First-principles data

When N substituting for C (NC) in tetragonal RbCuC₂ (P4₂/mmc, #131) (1-in-16 replacement) is calculated with r2SCAN meta-GGA, the length of lattice vector a is 4.871 Å, the length of lattice vector c is 8.306 Å, the average distance from the dopant site to its nearest neighbor is 1.192 Å and the ΔV/V (per-atom volumes) is -1.201 %.

When W substituting for Ta (WTa) in tetragonal Na₂LiTaS₄ (P4̄2m, #111) (1-in-4 replacement) is calculated with rSCAN, the total magnetization of the cell is 1 μ_B and the maximum site-projected spin moment is 0.639 μ_B.